Calculated properties

compound; space group; system; theory; remark; electronic DOS in a window of about ±0.2 eV centered on the Fermi energy [states/eV per atom]
Hf3RuPd2; -; (110) film, ca. 9 Å thick; DFT-PBEsol; -; 0.728
Nb8Pd; -; (001) film, about 14 Å thick ({110} on the underlying cubic axes), with Ta for the outermost Nb; MS-B86bl; -; 1.016
FrRbO4 (010) surface; #12; 6.4-Å-thick slab; DFT-r2SCAN; -; 2.190
SrRhZn; P4/nmm; (100) surface, 9.0 Å film; r2SCAN+rVV10+SOC; doubtful; 0.308
Y5Ru4Ga (101) surface; #123; 13.3-Å-thick slab; WC; doubtful; 0.699
InAl2C (10-10) surface; #194; 8.1-Å-thick slab; HISS; -; 0.068
LaRhGa (10-10) surface; #189; 6.1-Å-thick slab; DFT-HSE06; -; 0.522
MoPd12 (001) surface; #204; 3.7-Å-thick slab; TM; -; 1.543